First-principles data

compound; space group; system; method; remark; ΔE_f [eV]
HCrO2; Cc, no. 9; neutral oxygen self-interstitial (O_i), 32-atom cell, from the pure elements; LDA; doubtful: it includes the strain energy of another functional's geometry; 2.01